DFT results

the reaction RhH(CO)4* + O* → RhH(CO)3* + CO2* on Rh(111) precovered with 10.2 O per nm², 1.57 nm² cell; r²SCAN+rVV10//rev-vdW-DF2 (remark: the same calculation in rev-vdW-DF2 missed its lab check on clean surfaces' barriers; it may split as it lands; the barrier may be too high, as the path starts above the reactants' lowest state; the slab's lower magnetic state isn't used); energy barrier measured from the isolated adsorbed reactants 1.99 eV
reaction Ir(EtCp)(cod)* + H* → Ir(cod)* + EtCpH* on Ir(211), EtCpH: 1-ethylcyclopentadiene, cod: 1,5-cyclooctadiene; optB88-vdW//rev-vdW-DF2 (remark: the same calculation in rev-vdW-DF2 missed its lab check; an adsorbate's ring lies on the surface, and has nearly left its metal; the saddle is only one stage's, and another may be higher; the barrier may be far too high, as the path may not begin at the reactant's lowest pose; DFT didn't follow the whole path); energy barrier measured from the isolated adsorbed reactants 1.47 eV